Simulation summary

Cu diffusion along the coincidence interface of Rh(111) with β-Si3N4(0001), matched at 25:3 surface cells, rotated by 30°, Si3N4 strained by 2% and 2%; GGA-PBEsol (remark: the same calculation in r2SCAN missed its lab check; an idealized interface); migration energy of the Cu–vacancy pair on Rh sites along [-101]: 2.21 eV; migration energy of the Cu–vacancy pair on Rh sites along [1-21]: 2.21 eV; copper interstitial or interstitialcy migration barrier in the [-101] direction: 2.40 eV; copper interstitial or interstitialcy migration barrier in the [1-21] direction: 2.40 eV